DFT results

complex of a regular Si–Si bond and added S close to the Si(001)–SiO$_2$ interface (structural model 3), distance from interface 1 into the Si: 1.6 Å by HISS (remark: one site in one model; shallow levels aren't counted) → stable charge across the gap of Si 0.00 e